Computed values

Crystal; Case; Method; Remark; net Co gain per ALD cycle at a substrate temperature of 200 °C [atoms/nm²]; net Si gain per ALD cycle at a substrate temperature of 200 °C [atoms/nm²]
thermal ALD of CoSi on Co/Si-terminated CoSi(100) from Co(iPr-amd)2, then Si2Cl6, then H2; doses: 10 Pa for 2 s then 100 Pa for 10 s then 100 Pa for 10 s, with 5 s purges, iPr-amd: N,N'-diisopropylacetamidinate; a mean-field microkinetic model on optB88-vdW//rev-vdW-DF2 (worse than guessing on published processes); "this model missed its lab check; growth from the precursor alone may be false; the precursor already loosens a ligand as it lands; the model has no sink for the precursor's carbon, so any that stays limits growth; self-limited growth, with solid Si3N4 favoured"; 0.79; 0.80